| formula | symmetry | case | functional | remark | result |
|---|---|---|---|---|---|
| bcc In | - | - | DFT-r2SCAN | doubtful | average electron speed at the Fermi level 15.99 10⁵ m/s |
| LaIn2BiSe4 | P2/m | (010) biaxial strain, ε = +2.4% | DFT-PBEsol | doubtful | optical constant n at 589 nm 4.390; imaginary part of the refractive index at 589 nm 2.206 |
| Sc5As4Te | Immm | - | DFT-r2SCAN | - | lattice constant a 3.922 Å; unit cell dimension b 5.578 Å; unit-cell parameter c 19.70 Å; crystallographic density Dx 5.025 g cm⁻³; mean nearest-neighbor separation 2.722 Å |
| Pt3NiS8 | R-3m | - | HSE06+D3 | - | lattice constant a 6.923 Å; unit-cell parameter c 16.63 Å; crystallographic density Dx 6.499 g cm⁻³; mean nearest-neighbor separation 2.303 Å; distance from sulfur to the closest atom in its first coordination shell 2.265 Å; distance from sulfur to the furthest atom in its first coordination sphere 2.364 Å |